Calculated properties

Crystal & Symmetry & Method & Cell volume per atom [Å^3/atom] \\
\hline
Mg3Cu2Sn3 & P3m1 & r2SCAN & 22 \\
B₃C₃Ca & P6̄2m & PBEsol & 12 \\
Na2CuBN2 & P-3m1 & HSE06 & 17 \\
BeLi₂Si & R3̄m & PBEsol & 14 \\